Simulation summary

crystal, space group, case, method, DOS within ~0.4 eV of EF [states/eV per atom]
MoPd12, #204, "neutral molybdenum interstitial (Mo_i), 26-atom cell", vdW-DF-C09, 1.011